LDA predicts that the point defect Si_As in rhombohedral Sc2AsO (#166) (1-in-7 replacement) has a density of states within about 0.4 eV of the Fermi level of 0.395 states/eV per atom.